Crystal  Space group  System  Functional  Remark  Electron affinity [eV]
HfTiSnS6  -  neutral missing Ti atom (v_{Ti}) in a sheet, 36-atom supercell  DFT (PBEsol)  -  5.72
Ba2TiS3Se  Immm  (010) surface, 9.8 Å film  DFT (r2SCAN)  -  3.84
Ge8S3Se3Te2  Cm  two-dimensional (2D) nanosheet, 1L nanosheet  rVV10  doubtful  3.68
In6PSb5  C2/m  (110) slab, thickness t = 7.9 Å  SG4  -  3.87
CaMgS2  -  (001) film, about 8 Å thick (on the ordered crystal's own axes), with Mn for the outermost Mg  DFT (r2SCAN)  -  2.61
ZrPtSe4  C2/m  two-dimensional (2D) nanosheet, 1L nanosheet  rVV10  -  4.76
BaH4O2Br2  C2/c  (001) surface, 15.2 Å film  DFT (r2SCAN)  -  1.62
WMoS3Se  Cm  two-dimensional (2D) nanosheet, 3 ML  rVV10  doubtful  5.35